First-principles data

With r2SCAN meta-GGA, we obtain for ordered In<sub>0.5</sub>GaAl<sub>0.5</sub>O<sub>3</sub> in C2/c (calculated at 600 K) a heat-carrier mean free path (median) of 50 nm, a v<sub>median</sub> of heat-carrying phonons of 3.6 km s⁻¹ and a median τ of heat-carrying phonons of 10 ps.
Calculations on Al3 Mn4 in C2/m with r2SCAN meta-GGA yield a vibrational Helmholtz free energy at 50 K of 39 meV atom⁻¹, a vibrational Helmholtz free energy at 100 K of 37 meV atom⁻¹, a vibrational Helmholtz free energy at 200 K of 24 meV atom⁻¹, a vibrational Helmholtz free energy at 298 K of 0.0 meV atom⁻¹, a vibrational Helmholtz free energy at 600 K of -113 meV atom⁻¹ and a vibrational Helmholtz free energy at 1000 K of -323 meV atom⁻¹.